crystal; space group; system; method; remark; result
Sc3FeO; Pm-3m; under biaxial strain of -1.5% in the (111) plane, other dimensions fixed; SOGGA11; -; net magnetic moment μ 0.22 μB per atom
Ta8In; I4/mmm; fixed Ta8Al cell; AM05; -; electronic density of states near the Fermi level (within about 0.2 eV) 0.962 states/eV per atom
HgZn5S3Se3; P3m1; -; WC; -; mh* (harmonic average over directions) 0.301 mₑ
Ag8Al; I4/mmm; -3% biaxial strain in the (110) plane; r²SCAN; without LO-TO splitting; maximum zone-center phonon frequency (no LO-TO splitting) 211 1/cm
Hf2InN; P63/mmc; +1% biaxial strain in the (11-20) plane; MS-B86bl; -; volume per atom 16.9 A^3/atom
LaPtGe2Sn; I4mm; -; PBEsol; -; "electronic density of states near the Fermi level (within about 0.2 eV) 0.284 states/eV per atom; Hill shear modulus 27.70 GPa; Young's modulus (Voigt–Reuss–Hill average) 75.96 GPa; C11 135.6 GPa; C12 95.33 GPa; C13 71.86 GPa"
YSbOS2; P4/nmm; -; LDA; -; lowest optical phonon frequency at Γ (imaginary shown as negative) -104.3 1/cm
SrTiNb2O8; C2/m; -; mBEEF; -; volume per atom 16.0 A^3/atom